Q: What does r²SCAN ΔSCF give for S on O's site in InGaZnO4 (P2/m) (Ga and Zn ordered in rows, charge 0, on the O site with 1 Ga at 1.94 Å and 3 In at 2.21 to 2.23 Å, atom: In with 5 O at 2.13 to 2.26 Å and 1 S at 2.46 Å, 2.5 Å from the defect) (remark: such values missed their lab check, which had only other elements)?
A: The ΔEB(In 3d) relative to the same site in the perfect lattice is -0.02 eV, the In 3d binding energy minus its site-averaged value in the defect-free lattice is 0.01 eV, the In 3d BE shift due to initial-state effects, relative to the same lattice site in the pristine bulk is 0.13 eV and the final-state relaxation contribution to the In 3d BE shift from the perfect-lattice value at the same site is -0.15 eV.

Q: What does r²SCAN ΔSCF give for an In atom (with a share of the trapped electrons; neighbours O at 2.18, 2.19, 2.20 and 2.23 Å; nearest metal In at 2.86 Å; 1.82 Å from the defect) at an O vacancy (charge 0; the missing O was bonded to 3 In; nearest metals In at 1.8 Å, In at 1.8 Å, In at 2.5 Å, In at 3.4 Å and In at 3.7 Å) in amorphous In2O3 (remark: not checked against measurements; a learned potential made the glass)?
A: The EB(In 3d) − ⟨EB(In 3d, defect-free film)⟩ is 0.21 eV.

Q: What does HSE06 ΔSCF on r²SCAN geometries give for an In atom (neighbours O at 2.02, 2.02, 2.13, 2.15 and 2.17 Å; nearest metal Zn at 3.08 Å; 2.52 Å from the defect) at interstitial H (charge +1; as a hydroxyl; nearest metals In at 2.4 Å, In at 2.5 Å, Ga at 2.6 Å, In at 2.8 Å and In at 3.0 Å) in amorphous In-Ga-Zn-O (In:Ga:Zn = 2:1:1) (remark: not checked against measurements; a learned potential made the glass; without the cell's charged background, about 0.2 eV higher per unit of positive charge)?
A: The EB(In 3d) − ⟨EB(In 3d, defect-free film)⟩ is -0.11 eV.

Task: estimate the HSE06 ΔSCF on r²SCAN geometries result for an In atom (neighbours O at 2.14, 2.27, 2.28, 2.33 and 2.33 Å; H at 1.79 and 2.40 Å; nearest metal Ga at 3.05 Å; 1.79 Å from the defect) at an O vacancy holding two H (charge 0; as two H on metals; the missing O was bonded to 1 In, 2 Ga and 1 Zn; nearest metals Zn at 1.9 Å, Ga at 2.0 Å, In at 2.2 Å, Ga at 3.0 Å and Ga at 3.2 Å) in amorphous In-Ga-Zn oxide (In:Ga:Zn = 1:2:1) (remark: not checked against measurements; a learned potential made the glass; includes a lasting rearrangement of the glass).
Answer: EB(In 3d) − ⟨EB(In 3d, defect-free film)⟩ -0.20 eV